compound & space group & system & expt. & functional & formation enthalpy [eV/atom] \\
\hline
Lu10Mg3Ti3O24 (lutetium magnesium titanium oxide) & P-1, no. 2 & - & - & r2SCANh & -3.62 \\
KHfIO6 & P4/nmm & - & - & r²SCAN & -1.74 \\
Mn(BF4)F & I-4, no. 82 & - & - & r2SCAN+U & -3.03 \\
Na2Ag2Ge (sodium silver germanide) & Fdd2, no. 43 & - & - & r²SCAN & -0.10 \\
Li2CrO3 (lithium chromium oxide) & P2/c, no. 13 & - & - & r2SCAN+U & -2.20 \\
ScFeCo2B2 (scandium iron cobalt boride) & Cmmm, no. 65 & - & - & PBE & -0.50 \\
Hg2RhTaO6 (mercury rhodium tantalum oxide) & R-3, no. 148 & - & - & r²SCAN & -1.41 \\
strontium monoiodide (SrI) & Ibam, no. 72 & - & - & r2SCAN+rVV10 & -1.34 \\
sodium cyanate (NaOCN) & Ima2, no. 46 & - & - & r²SCAN & -1.00 \\
W4Re3B3 (tungsten rhenium boride) & P6_3mc, no. 186 & no spin & - & r²SCAN & -0.24 \\
orthorhombic perovskite potassium calcium chloride & - & - & formation enthalpy = -1244.3 kJ/mol, or -2.5793 eV/atom (orthorhombic, 298 K) & r2SCAN+rVV10 & -2.63 \\
K2TlAgF6 (potassium thallium silver fluoride) & P2_1/c, no. 14 & - & - & r²SCAN & -2.29 \\
TiV2H6 (titanium vanadium hydride) & Immm, no. 71 & no spin & - & r²SCAN & -0.33 \\
MnGeTe2 & P4/nmm, no. 129 & - & - & r2SCAN+rVV10 & -0.28 \\
cobalt(II) oxide (CoO) & C2/m, no. 12 & - & CoO (Fm-3m): formation enthalpy = -237.9 kJ/mol & r2SCAN+U & -1.20 \\
lead dioxide (PbO2) & P-3m1, no. 164 & - & PbO2 (tetragonal, P42/mnm): formation enthalpy = -276.6 kJ/mol (293 K) & r2SCAN+rVV10 & -0.87 \\